Simulation summary

Q: What does r2SCAN+rVV10 give for cubic zinc-blende GaN with 4.17% of the cations substituted by Er (stress-free, one quasi-random Ga46Er2N48 cell) (remark: not checked against measurements)?
A: The energy difference from the wurtzite phase, E − E_wurtzite is 19.6 meV per formula unit.

Task: estimate the DFT (LDA) result for a zb-Al₀.₇₅Sc₀.₂₅N supercell whose cation sublattice is 4.17% magnesium and whose anion sublattice is 4.17% oxygen (stress-free, one quasi-random Al34Sc12Mg2N46O2 cell) (remark: not checked against measurements).
Answer: energy difference from the wurtzite phase, E − E_wurtzite 101.1 meV per formula unit

Task: estimate the DFT (r2SCAN) result for sphalerite-type GaN with Hf occupying 12.5% of the cation sublattice and compensating vacancies occupying 4.17% of it (stress-free, one quasi-random Ga40Hf6N48 cell) (remark: not checked against measurements).
Answer: energy difference from the wurtzite phase, E − E_wurtzite 45.7 meV per formula unit

Q: What does DFT (PBEsol) give for cubic zinc-blende AlN with 16.7% of the cations substituted by Sc (stress-free, one quasi-random Al40Sc8N48 cell) (remark: not checked against measurements)?
A: The energy difference from the wurtzite phase, E − E_wurtzite is 87.1 meV per formula unit.